Calculated properties

O-Ru(dmpd)*-decorated amorphous HfO<sub>2</sub> (6.7 OH per nm²), made by O-H* + Ru(dmpd)2 → O-Ru(dmpd)* + Hdmpd, reaction Ru(dmpd)* + H2 → RuH(dmpd)* + H* (with that H on an atom that held the fragment), 1.19 nm² cell | r2SCAN+rVV10 (remark: one patch of a glass that a learned potential made; the precursor's own reaction is doubtful; the product is barely a minimum) | length of the H-O bond created by the reaction, measured in the product: 1.05 angstrom | length of the Ru-H bond created by the reaction, measured in the product: 1.70 angstrom
model Ru native oxide: disordered RuO<sub>2</sub> overlayer on Ru(0001), 3.8 OH per nm², reaction AlMe2(OiPr) → C5H12AlO* + H* (by C-H scission; AlMe2(OiPr) = isopropoxodimethylaluminium), 1.57 nm² cell | r2SCAN+rVV10 (remark: one patch of a glass that a learned potential made; other bonds change too; the reference surface relaxed to a lower form) | length of the H-O bond created by the reaction, measured in the product: 0.96 angstrom | length of the C-O bond created by the reaction, measured in the product: 1.45 angstrom